{"compound": "amorphous SiO2/largely crystalline HfO2 with an oxide layer whose cations are 75% Tb and 25% Y", "method": "r2SCAN with HSE06's opening", "remark": "a learned potential made the glass; 4f levels left out", "calculated slab gap [eV]": 5.029}
{"compound": "amorphous SiO2/largely crystalline HfO2 with an oxide layer whose cations are 75% B and 25% P", "method": "r2SCAN with HSE06's opening", "remark": "a learned potential made the glass", "calculated slab gap [eV]": 4.945}
{"compound": "amorphous SiO2/largely crystalline HfO2 with an oxide layer whose cations are 50% Gd and 50% Ta", "method": "r2SCAN with HSE06's opening", "remark": "a learned potential made the glass; 4f levels left out", "calculated slab gap [eV]": 4.801}
{"compound": "amorphous SiO2/largely crystalline HfO2 with an oxide layer whose cations are 75% Ge and 25% Sc", "method": "r2SCAN with HSE06's opening", "remark": "a learned potential made the glass", "calculated slab gap [eV]": 4.826}
{"compound": "amorphous SiO2/largely crystalline HfO2 with an oxide layer whose cations are 75% Sn and 25% Tm", "method": "r2SCAN with HSE06's opening", "remark": "a learned potential made the glass; 4f levels left out", "calculated slab gap [eV]": 3.574}
{"compound": "amorphous SiO2/largely crystalline HfO2 with an oxide layer whose cations are 75% Be and 25% Th", "method": "r2SCAN with HSE06's opening", "remark": "a learned potential made the glass", "calculated slab gap [eV]": 5.029}
{"compound": "amorphous SiO2/largely crystalline HfO2 with an oxide layer of 3.6×10¹⁴ cations/cm², of which 50% are Ge and 50% are Li", "method": "r2SCAN with HSE06's opening", "remark": "a learned potential made the glass; this method failed its lab check", "calculated slab gap [eV]": 4.934}
{"compound": "amorphous SiO2/largely crystalline HfO2 with an oxide layer of 10.9×10¹⁴ cations/cm², of which 50% are Nb and 50% are Tm", "method": "r2SCAN with HSE06's opening", "remark": "a learned potential made the glass; this method failed its lab check; 4f levels left out", "calculated slab gap [eV]": 4.202}
{"compound": "amorphous SiO2/largely crystalline HfO2 with an oxide layer of 3.6×10¹⁴ cations/cm², of which 50% are Pa and 50% are Ta", "method": "r2SCAN with HSE06's opening", "remark": "a learned potential made the glass; this method failed its lab check", "calculated slab gap [eV]": 4.385}
{"compound": "amorphous SiO2/largely crystalline HfO2 with an oxide layer whose cations are 50% Bi and 50% Rb", "method": "r2SCAN with HSE06's opening", "remark": "a learned potential made the glass", "calculated slab gap [eV]": 4.129}
{"compound": "amorphous SiO2/largely crystalline HfO2 with a layer of Sc oxide", "method": "r2SCAN with HSE06's opening", "remark": "a learned potential made the glass", "calculated slab gap [eV]": 5.103}
{"compound": "amorphous SiO2/largely crystalline HfO2 with an oxide layer whose cations are 75% Dy and 25% Tl", "method": "r2SCAN with HSE06's opening", "remark": "a learned potential made the glass; 4f levels left out", "calculated slab gap [eV]": 4.632}